formula, symmetry, functional, average nearest-neighbor distance at the 3-coordinate Br site [Å]
C₁₆H₂₄Br₄CuN₂, "C2, #5", HSE06+D3, 2.472